L10 NbIr, uniaxial [100] strain of -1% by r²SCAN (remark: without LO-TO splitting) => top zone-centre optical mode 207 cm-1
Na2CaHfTe4 (space group P2/m), -1.6% (001) biaxial strain by r²SCAN (remark: without LO-TO splitting) => top zone-centre optical mode 216 cm-1
YSc3Al4Si4 (space group Cm) by GGA-PBEsol (remark: without LO-TO splitting) => top zone-centre optical mode 389 cm-1
GeSi13 (space group R3m) by r²SCAN (remark: without LO-TO splitting) => top zone-centre optical mode 515 cm-1